DFT results

* metal-ferroelectric-metal stack of (001)-oriented P4mm PbTiO3 and Pt(001) electrodes at zero bias, 17 cation planes thick, ending in TiO2, fcc Pt strained to fit the film, abrupt single-domain model, with Sn in place of all the outermost cations at its top interface, polarized toward the top interface, at the interface that the polarization points toward: r2SCAN+rVV10 (remark: not checked against measurements) areal density of contacts from the film's Sn to the electrode's Pt 26.6 per nm², shortest length of contacts from the film's Sn to the electrode's Pt 2.93 Å, mean length of contacts from the film's Sn to the electrode's Pt 2.93 Å